Within DFT-r2SCAN, Ag$_{2}$O$_{2}$Zn (space group P4$_{1}$2$_{1}$2) is found to have a V/N of 14.1 Å³ per atom.